* LaNiAs [I41md]: r²SCAN 450 nm reflectance 36 %, 550 nm reflectance 43 %, 633 nm reflectance 47 %, 650 nm reflectance 48 %
* NiPt [R-3m]: r²SCAN ε′(633 nm) -18, imaginary part of the dielectric function at 633 nm 25
* Cs [Im-3m]: r²SCAN number of electrons outside the atoms per formula unit 0.03
* Ba<sub>4</sub>MgIr<sub>3</sub>O<sub>12</sub> [#166]: r²SCAN Ba 5p orbital occupancy per atom 5.9, centroid of the occupied Ba 5p PDOS (E<sub>F</sub> = 0) -12.06 eV, Ir 5d orbital occupancy per atom 6.5, centroid of the occupied Ir 5d PDOS (E<sub>F</sub> = 0) -4.57 eV, O 2p orbital occupancy per atom 5.0, centroid of the occupied O 2p PDOS (E<sub>F</sub> = 0) -3.84 eV
* Ba<sub>2</sub>Sr<sub>8</sub>Zn [#12]: r²SCAN distance between the nearest strontium and zinc atoms 3.08 Å, shortest Sr–Sr bond length 3.98 Å, distance between the nearest barium and strontium atoms 4.13 Å
* C<sub>6</sub>H<sub>18</sub>Cl<sub>2</sub>N<sub>2</sub>O<sub>2</sub>Zn [#4]: r2SCAN with spin–orbit coupling valence-band spin-splitting energy 0.00 meV, conduction-band spin splitting Δ<sub>c</sub> 0.00 meV
* Ca3Zr2TaN6 [C2/m]: r²SCAN distance between the nearest tantalum and nitrogen atoms 2.17 Å, distance between the nearest zirconium and nitrogen atoms 2.25 Å, distance between the nearest calcium and nitrogen atoms 2.44 Å
* Tl<sub>2</sub>HoInI<sub>6</sub> [#146]: r2SCAN+rVV10 distance between the nearest holmium and iodine atoms 3.00 Å, distance between the nearest indium and iodine atoms 3.34 Å, distance between the nearest thallium and iodine atoms 3.46 Å
* ZnSe [#160]: r²SCAN second-order elastic constant C<sub>11</sub> 108 GPa, second-order elastic constant C<sub>12</sub> 48.6 GPa, second-order elastic constant C<sub>13</sub> 36.9 GPa, second-order elastic constant C<sub>33</sub> 125 GPa, second-order elastic constant C<sub>44</sub> 25.1 GPa, second-order elastic constant C<sub>14</sub> 3.4 GPa
* ordered Rh<sub>2</sub>As<sub>0.5</sub>P<sub>0.5</sub> [#166]: r²SCAN average interband ε₂ between 800 and 2500 nm 15
* RbSrSnSe3 [Cmcm]: r2SCAN+rVV10 λ at the reflectance dip 590 nm, reflectivity at the dip 14 %
* NaNbO3 [Pmn21]: r²SCAN distance between the nearest niobium and oxygen atoms 1.89 Å, distance between the nearest sodium and oxygen atoms 2.30 Å
* VMoO<sub>5</sub> [#8]: r2SCAN+U energy separation to the next valence band of the same spin 1.78 eV
* ScCo6Ge6 [P-62m]: r²SCAN ω<sub>p</sub> 3.05 eV, root mean square (RMS) electron velocity on the Fermi surface 3.82 ×10⁵ m/s, ρλ 21.7 ×10⁻¹⁶ Ω m², minimum plasma frequency 1.83 eV, maximum plasma frequency 4.61 eV, electrical resistivity times electron mean free path (ρ·λ) for transport along the best axis 9.65 ×10⁻¹⁶ Ω m²
* LiCaCrF6 [P312]: HSE largest magnitude of the magnetisation integrated over one Cr-centred atomic sphere 2.43 μB
* Sr<sub>2</sub>Pa<sub>2</sub>O<sub>5</sub>Se<sub>2</sub> [#139]: r²SCAN electron effective mass 13.00 mₑ
* ordered LaSe<sub>0.2</sub>S<sub>0.8</sub> [#71]: r2SCAN+rVV10 G-modulus 40.6 GPa, tensile modulus 105 GPa, Poisson's ratio (μ) 0.29, crystal density 5.80 g/cm3, hydrostatic bulk modulus 84.8 GPa, universal anisotropy 2.8
* V<sub>4</sub>W<sub>3</sub>Ru<sub>2</sub> [#164]: r²SCAN bare intraband plasma frequency ħω_p 4.48 eV, smallest principal Drude plasma energy ħω_p 4.01 eV, lowest-energy plasmon 11.16 eV, solar-weighted absorptance of an optically thick sample 35 %, VLT (10 nm film) 11 %, spectral width of the hyperbolic regime 0.00 eV
* gillespite-type BaCrSi<sub>4</sub>O<sub>10</sub>: r2SCAN+U B<sub>0</sub> 91 GPa
* Zr<sub>10</sub>MnBi<sub>5</sub> [#97]: r²SCAN principal EFG component V<sub>zz</sub> at the Mn site 5.14 ×10²¹ V/m², η<sub>Q</sub>(Mn) 0.00, unsigned quadrupole coupling constant (QCC) of Mn 41.0 MHz, highest nuclear quadrupole resonance frequency of manganese 12.3 MHz
* β-Mg<sub>2</sub>V<sub>2</sub>O<sub>7</sub>: HSE theoretical lowest direct bandgap 4.34 eV, theoretical E<sub>g</sub> (with SOC) 4.31 eV
* AgSbF<sub>6</sub> [#206]: HSE theoretical electronic band gap 3.73 eV
* Ca2Pd2Sn [C2/c]: r²SCAN Fermi-level density of states 0.63 per eV per atom
* Ca<sub>3</sub>RhIn<sub>2</sub> [#15]: r²SCAN ε′(633 nm) -2.4, imaginary part of the dielectric function at 633 nm 16